DFT results

Crystal, Symmetry, System, Functional, Remark, Result
bare Ru(0001) against SiOCH (modelled by methylated amorphous SiO2 with 2.8 Si-CH3 and 1.4 OH per nm²), -, "initial uptake of bis(ethylcyclopentadienyl)ruthenium after the inhibitor pentanenitrile (100 Pa; a full layer wherever it stays), precursor at 10 Pa", transition-state theory on optB88-vdW//r2SCAN+rVV10 (no better than guessing on published processes), "r2SCAN+rVV10 missed its lab check on sticking probabilities; first steps on ideal surfaces, not a film's selectivity; one patch of a glass that a learned potential made; the slab may have a lower form; this approach missed its lab check on selectivity; uptake on Ru(0001) is rough; uptake on SiOCH may be too high", orders of magnitude by which uptake on Ru(0001) is faster than on SiOCH at 350 °C 12.4
GaSb, "F-43m, #216", "In_Ga at the ISF on the (111) plane, charge 0", r2SCAN, not checked against measurements, "E_seg at the site nearest the fault plane, negative for binding -0.033 eV; change in fault energy per 1% of sites, estimated for a dilute random solid solution -0.2 mJ/m²"
clean m-HfO2(-111), -, "F atom (in F5W; bonded to W, and to Hf of the surface; one of 2 alike) of reacted WF6 (split into F5W (on Hf and O) and F (on Hf)), coverage 0.76 per nm²", r2SCAN on r2SCAN+rVV10 geometries, other products may be lower, Bader charge on F in the ground state -0.73 e; atoms-in-molecules (AIM) charge on F with the core vacancy present and its charge counted -0.03 e; Bader electrons gained by the adsorbate upon core-hole creation (overestimates the charge transfer) 0.22; spread of initial-state F 1s binding-energy shifts over like sites (maximum minus minimum) 0.24 eV
gaseous RhCl2(OH), -, name: dichloro(hydroxo)rhodium, PBE0-D3(BJ)//ωB97X-D3(BJ), not checked against measurements, vertical electron detachment energy of the anion 3.68 eV
SiH3Me adsorbed on α-cristobalite SiO2(101) with 4.9 single silanols per nm², -, "coverage 0.61 per nm², intact", r2SCAN+rVV10, -, "shortest intermolecular-type (nonbonded) H···H distance, adsorbed species to surface 1.80 Å; maximum change in Si–H bond length upon adsorption 0.010 Å; maximum change in Si–C bond length upon adsorption -0.005 Å; maximum change in C–H bond length upon adsorption 0.001 Å"
wurtzite Al0.75Sc0.25N with 16.7% La on the cation sublattice, -, "(0001) film at -3% biaxial strain, one quasi-random Al28Sc12La8N48 cell, uniform polarization reversal through the layered hexagonal structure", r2SCAN, not checked against measurements, "transition-state energy for polarization switching, relative to the initial polar state 388.8 meV per formula unit; E_reversed − E_initial (dopants fixed in place) -6.5 meV per formula unit; ½ΔP on switching, c-axis component 119.7 μC/cm2"
tetragonal ZrO2 (P42/nmc) whose cation sites are 6.25% Gd and 3.12% Ge and whose O sites are 1.56% vacant for charge compensation, -, "stress-free, one quasi-random Zr29Gd2GeO63 cell", r2SCAN+rVV10, -, mean Z* of Gd 4.07 e; mean Z* of Zr 5.40 e; mean Z* of Ge 3.82 e; mean Z* of O -2.68 e
(2×1) Si(001) with H termination everywhere else, -, "band of the scissor of SiH2 bonded to C and Ge (one mode per cell) at the reacting site after the step SiH3CH3(g) → SiH2CH3* + H* (at the two atoms of one dimer (bare Ge and bare Ge)), 2.4 nm² cell", PBEsol, not checked against measurements; the product may have lower forms, infrared intensity per cell for polarization perpendicular to the surface 2.2 km/mol
pair of neutral Ar and Hg atoms in vacuum, -, "lowest electronic state found, relative to the separate atoms", scalar-relativistic Hartree-Fock, not checked against measurements, two-body interaction energy at 0.7 Å separation 682.0 eV; two-body interaction energy at 0.8 Å separation 411.8 eV; two-body interaction energy at 0.9 Å separation 256.5 eV; two-body interaction energy at 1 Å separation 165.7 eV; two-body interaction energy at 1.1 Å separation 110.6 eV; two-body interaction energy at 1.2 Å separation 75.42 eV
Sc-substituted polar orthorhombic HfO2 with Sc on 6.25% of cation sites and 1.56% of the O sites vacant to compensate it, -, "(001) film at +3% biaxial strain, one quasi-random Hf30Sc2O63 cell, single domain, axis 1 the long one and 3 along the polarization as counted from fluorite", r2SCAN+rVV10, not checked against measurements, "effective d33 of a film clamped by its substrate, along the film normal -6.84 pm/V"
clean Cu(111), -, "reaction triazole → C2H2N3* + H* (by C-H scission; triazole = 1,2,4-triazole), 0.88 nm² cell", RPBE//r2SCAN+rVV10, not checked against measurements, E(adsorbed products) − E(separated reactants) 0.54 eV
GaN, "P6_3mc, #186", "wurtzite structure, under a constant hydrostatic pressure of 4 GPa, in tension along [2-1-10], other stresses relaxed, stress and strain counted from the hydrostatic state", PBEsol, -, true stress in tension at 15% strain 31.5 GPa; true stress in tension at 17.5% strain 34.2 GPa; true stress in tension at 20% strain 36.0 GPa; true stress in tension at 22.5% strain 36.6 GPa; true stress in tension at 23.8% strain 36.6 GPa; true stress in tension at 24.4% strain 36.2 GPa
"amorphous multicomponent oxide with In, Ga and Zn cations in a mole ratio of 5:1:6", -, "Zn atom (bonded to 5 O; to 4 O without the defect; 3.64 Å from the defect) at an O vacancy (charge +2; the missing O was bonded to 1 In and 3 Zn; nearest metals Zn at 2.0 Å, In at 2.3 Å, Zn at 2.4 Å, Zn at 2.5 Å and In at 3.6 Å)", r2SCAN, "not checked against measurements; a learned potential made the glass; without the cell's charged background, about 0.2 eV higher per unit of positive charge; with the core hole its sign may differ", Zn 1s XPS binding energy shift (initial-state approximation) referenced to the mean of all Zn sites in the defect-free film 0.06 eV; defect-induced initial-state shift in the Zn 1s binding energy of the same atom 0.06 eV
"polar orthorhombic (space group No. 29, Pca2_1) Hf0.5Zr0.5O2 containing Mo on 12.5% of cation sites and compensating cation-site vacancies on 6.25% of cation sites", -, "stress-free, one quasi-random Zr14Hf12Mo4O64 cell, uniform polarization reversal with oxygen crossing the cation planes, through Pbcm", r2SCAN, the same calculation in r2SCAN+rVV10 missed its lab check; real films switch at far lower fields, "forward-switching intrinsic Ec, from the steepest gradient of the energy–polarization path 26.5 MV/cm; Ec,int from the path's maximum slope, backward direction 26.3 MV/cm"
gas-phase ion-pair formation e⁻ + GeMe2F2 → GeMe2F⁺ + F⁻ + e⁻, -, -, PBE0-D3(BJ)//ωB97X-D3(BJ), not checked against measurements, thermochemical reaction threshold ΔE(0 K) 9.36 eV
amorphous Si3N4 surface with 4.3 NH2 nm⁻² and 4.3 NH nm⁻², -, "tetrakis(dimethylamido)hafnium adsorbed on a full inhibitor layer of butylamine (bound by BuNH2 → C4H11N*; 1.7 per nm²), 1.16 nm² cell", HSE06-D3(BJ)//r2SCAN+rVV10, not checked against measurements; one patch of a glass that a learned potential made; the reference layer relaxed to a lower form; the slab has a lower form, non-dissociative adsorption energy (negative if bound) -1.21 eV
Ni_Si substitution at the CSL Σ5 (210)[001] symmetric tilt boundary in CaF2-structured NiSi2, -, "substituting for Si 2.3 Å from the boundary plane, one antisite atom per 1.30 nm²", r2SCAN, not checked against measurements, ΔE_seg from a substitutional site in bulk NiSi2 (negative = attractive) -0.03 eV
D019 Ni3Zr, "P6_3/mmc, #194", r2SCAN structure, PBEsol + Boltzmann transport with a constant mean free path, the same calculation in r2SCAN missed its lab check; a component's sign depends on the scattering that is assumed; so anisotropic that a polycrystal's value can lie far from the mean, "ordinary RH (B ∥ a, B → 0, 295 K) -3.74 ×10⁻¹⁰ m³/C; ordinary Hall resistivity per unit field ρH/B at 295 K for weak B along c (negative for electron-like conduction) 13.0 ×10⁻¹⁰ m³/C; orientationally averaged weak-field ordinary Hall coefficient at 295 K 1.84 ×10⁻¹⁰ m³/C"
"otherwise clean Si0.25Ge0.75(001)-2×1, strained to the lattice of Si (−3.0%)", -, "reaction Cl* + H* → HCl(g) (recombinative desorption) at neighbouring atoms of two dimers in one row (Si-Cl and Si-H), 2.36 nm² cell", transition-state theory on RPBE//r2SCAN+rVV10, "r2SCAN+rVV10 missed its lab check on barriers; a state with two lone dangling bonds may have a lower, spin-polarized form; one random arrangement of the alloy; the products lie above the transition state; the saddle may be that of another motion", base-10 logarithm of the barrier-crossing rate constant in s⁻¹ at 300 °C -3.7; base-10 logarithm of the barrier-crossing rate constant in s⁻¹ at 400 °C -1.0; base-10 logarithm of the barrier-crossing rate constant in s⁻¹ at 500 °C 1.0
coincidence interface of Rh(111) with O-terminated α-quartz SiO2(0001), -, "matched at 13:4 surface cells, rotated by 13.9°, SiO2 strained by -1.5% and -1.5%", r2SCAN, an idealized interface; the clean interface may be only metastable, d_min(Rh-O) across the interface 1.97 Å; d_min(Rh-Si) across the interface 2.73 Å
a free-standing (101) film of 6 cation layers cut from tetragonal (P42/nmc) HfO2, -, "indexed on a 3.6 × 3.6 × 5.2 Å cell, bare, doped with 1 Mg for Hf and 1 O vacancy per 45 Å² cell, dopants in the second cation layer", r2SCAN+rVV10, not checked against measurements; the doped film is only metastable, solution energy (taking up rock-salt MgO and giving off monoclinic HfO2) 0.542 eV per Mg; vacuum-level offset of the doped film minus that of the undoped film (dopant-side face relative to the opposite face) -0.69 eV
"SiGe etching by aqueous HF2⁻ plus NH4⁺ (cluster Ge(SiH3)(OH)2-SiH3, Ge-Si bond broken)", -, "3 further explicit waters, etchant at 1 mol/L, its parts already together, associative path", LC-ωPBE-D3(BJ)/SMD//B3LYP-D4, this method missed its lab check, ΔG(separated reactants → product complex) at 25 °C -12.7 kJ/mol
freestanding (101)-oriented tetragonal Hf0.5Zr0.5O2 (P42/nmc) thin film with a thickness of 5 cation layers, -, "indexed on a 3.6 × 3.6 × 5.2 Å cell, Hf and Zr in alternate planes, 1×2 cell, bare", one-shot HSE06 on r2SCAN+rVV10 orbitals and geometries, this method missed its lab check; the k-mesh can miss a band edge, ionisation energy from the bulk band edge (face with the higher vacuum level) 8.30 eV; E_vac − E_VBM(bulk) on the side with the lower vacuum level 8.27 eV
Σ11 (113)[1-10] symmetric tilt grain boundary in rock-salt MgO, -, -, r2SCAN, not checked against measurements, grain boundary energy per unit area 2.734 J m⁻²; boundary excess volume Vxs per unit area 1.11 Å